Computed values

Heusler Ir2MnAl in Fm-3m was studied in r2SCAN meta-GGA, where its volume equals 13.7 Å³/atom.